According to DD-PBE0 on HSE06 geometries, copper in an interstitial position paired with lutetium substituting for hafnium in monoclinic hafnium(IV) oxide (P2₁/c, monoclinic) (charge -1, spin 1/2, about C1 symmetry) (remark: this charge is never the stable one) has a net spin on all the Cu atoms of 0.26 electrons, a net spin on all the Hf atoms of 0.37 electrons, a net spin on all the Lu atoms of 0.00 electrons and a net spin on all the O atoms of 0.36 electrons.